Computed values

According to DFT (PBE), GeSi6Sn in P-42m (+0.75% strain applied along the [110] axis) has a strain energy E_s of 0.508 meV/atom and a uniaxial stress (+ tensile, − compressive) of 0.989 GPa.
At the DFT (PBEsol) level, Pt2CuAl in I-4m2 (remark: doubtful) shows a free-carrier plasma energy averaged over all directions of 5.763 eV and an ab-plane unscreened plasma frequency of 4.834 eV.
According to rigid-ion Morse (force field), ZrGe3O8 in C222 (-1% biaxial strain in the (100) plane) has a strain energy E_s of 2.371 meV/atom and a ⟨σ_∥⟩ (tension positive) of -3.413 GPa.
According to DFT (PBE), TiSiO4 in Cmmm (+2.4% uniaxial strain along [100]) has a longest Si–neighbour distance in the first coordination sphere of 1.880 Å and a mean strain normal to the load axis of -0.343 %.